DFT results

bare GaAs(001)-c(4×4)α, reaction H2O(g) → OH* + H* (dissociative adsorption; OH goes to the Ga atom and H to the As atom) at the two atoms of one dimer (bare Ga and bare As), the block's central dimer, A_cell = 1.28 nm² | r2SCAN+rVV10 | TS distance between the O and Ga atoms that become bonded: 1.91 Å | TS distance between the H and As atoms that become bonded: 1.66 Å | R(O-H) in the transition-state geometry, bond broken: 1.53 Å | lower bound on ν‡ (imaginary mode, absolute value): 1014 cm-1